| Formula | Symmetry | Case | Method | Remark | Result |
|---|---|---|---|---|---|
| Ta3Nb2CrC6 | P3m1 | - | DFT (LDA) | doubtful: it includes the strain energy of another functional's geometry | ΔHf -0.56 eV/atom |
| 2H-CGe | - | -2.25% biaxial strain in the (0001) plane, other dimensions held | DFT-PBEsol | - | min. optical phonon freq. at Γ (imag. as negative) 152.3 cm^-1; direction-averaged optical dielectric constant 7.729; isotropically averaged refractive index n(λ → ∞) 2.780; refractive index difference ne − no 0.110 |
| La2FeTe | R-3m | on the lattice of La2GaTe | SevenNet-l3i5 (machine-learned potential) | doubtful: it relaxed to a cell whose proportions differ from the given one's by over 8% | elastic stiffness constant C44 10.72 GPa; Poisson's ratio (Hill) 0.322; isotropic aggregate VP 2.326 km s⁻¹; polycrystalline transverse sound velocity 1.193 km s⁻¹; θD^el 123.4 K |
| triclinic C2H8ClNOSi | P-1, No. 2 | - | r²SCAN+rVV10 | - | ΔHf -0.36 eV/atom |